Task: estimate the r2SCAN meta-GGA result for La2CoInGa (P4/mmm).
Answer: ρ × λ (worst axis) 31.7 ×10⁻¹⁶ Ω m²

Task: estimate the r2SCAN meta-GGA result for AgAu6Sn2 (C2/m).
Answer: ρ × λ (worst axis) 19.5 ×10⁻¹⁶ Ω m²